First-principles data

Formula & Space group & Case & Theory & Result \\
\hline
TiSiO4 & Cmmm & (100) surface, 9.4 Å film & PBEsol & average nearest-neighbor distance ⟨d_NN⟩ 1.780 Å; geometric slab thickness excluding atomic radii 8.716 Å; shortest nearest-neighbor distance 1.691 Å \\
TiPdSi2 & Pmc21 & (010) surface, 9.5 Å film & PET-OMAD-S (machine-learned potential) & γ_surf 1.46 J m⁻² \\